DFT results

At the r2SCAN+SOC level, ReRbKBr6 (F-43m) (remark: not the ground state) shows a magnetic moment of 0.33 μ_B/atom.

At the r2SCAN+rVV10 level, AlMnB(010) (C2/m) (t_film = 8.7 Å) shows a magnetic moment of 0.43 μ_B/atom.